{"compound": "SnMg2SiN4", "space_group": "Pc", "method": "HSE06@PBE", "calculated band gap [eV]": 3.59}
{"compound": "NbMoSe4", "space_group": "P-6m2", "method": "SCAN", "density of states within about 0.4 eV of the Fermi level [states/eV per atom]": 0.377}
{"compound": "InTlS2-II", "method": "HSE06@PBE", "calculated widest gap near the Fermi level [eV]": 1.035, "calculated gap between filled and empty levels [eV]": 1.035, "experiment": "InTlS2 (C2/c): band gap 2.2 eV (indirect)"}
{"compound": "MoWTeS3", "space_group": "P3m1", "method": "rVV10", "energy of mixing from WMoTe4 and WMoS4 in the P-6m2 structure [meV/atom]": 36.75}
{"compound": "IrRuNa4O6", "space_group": "C2", "method": "GGA-PBE", "mean distance from Ir to its 6 nearest neighbours [Å]": 2.076, "mean distance from Ru to its 6 nearest neighbours [Å]": 2.036}
{"compound": "2H-MoSe2", "space_group": "P63/mmc", "system": "Bi substituting for Mo, under +3% of biaxial strain in the (0001) plane, 1 in 8", "method": "PBE+D3(BJ)", "substitution energy [eV]": 4.58}
{"compound": "NbTaLiNaO6", "space_group": "R3", "method": "SevenNet-0 (machine-learned potential)", "bulk modulus [GPa]": 97}
{"compound": "4H-Ag (0001) surface", "space_group": "P63/mmc", "system": "film 11.9 angstroms in thickness", "method": "MEAM (force field)", "surface energy [J/m2]": 0.83, "experiment": "Ag (Fm-3m): mean surface energy 1.14 J/m² (crystal-vapour)"}